Calculated properties

r2SCAN meta-GGA run on Y6Fe9Al5 (I4/mcm) finished: formation energy from the elements = -0.2 eV/atom
r2SCAN meta-GGA run on MoPt9Zn2 (P4/mmm) finished: formation energy from the elements = -0.4 eV/atom
r2SCAN+rVV10 run on RbK2Au3P2 (R-3m) finished: formation energy from the elements = -0.6 eV/atom
r2SCAN meta-GGA run on Hf2Se3 (Cc) finished: formation energy from the elements = -1.4 eV/atom
r2SCAN meta-GGA run on CaPd9Bi2 (P4/mmm) finished: formation energy from the elements = -0.3 eV/atom
r2SCAN+rVV10 run on C15H30O4 (P1) finished: formation energy from the elements = -0.3 eV/atom
r2SCAN meta-GGA run on Sc2Re3Al (P6_3/mmc) finished: formation energy from the elements = -0.4 eV/atom
r2SCAN meta-GGA run on Er6Co2Ga (Immm) finished: formation energy from the elements = -0.3 eV/atom